{"formula": "Si3N4 (trisilicon tetranitride)", "case": "PKA on the N sublattice, β-Si3N4, PKA off the threefold axes and bonded to 3 Si, 182-atom supercell, 0 K, recoil direction [-0.5 1 -0.5 -0.02], 62° from the direction to a bonded neighbor, impact parameter 0.0 Å with the N atom 4.8 Å ahead, single trajectory, PKA energy 29.7 eV", "xc": "PBEsol on r²SCAN geometries", "remark": "not checked against measurements", "stored defect energy after relaxation [eV]": 9.16}